{"formula": "Pb2NbZrO6", "sg": "P4/mmm, tetragonal", "case": "under biaxial strain of -1.5% in the (001) plane", "xc": "PBE", "strain perpendicular to the (001) plane [%]": 1.081}
{"formula": "Ag3SBr", "sg": "R3", "xc": "PBEsol", "remark": "doubtful", "ε_s": 14.1}
{"formula": "V2W3C", "sg": "P4132", "xc": "PBE", "volume [Å³ per atom]": 13.5}
{"formula": "ScGaO3", "sg": "C2/m, monoclinic", "case": "keeping the LuGaO3 lattice", "xc": "PBEsol", "remark": "doubtful", "hole effective mass (harmonic mean over directions) [m₀]": 1.399}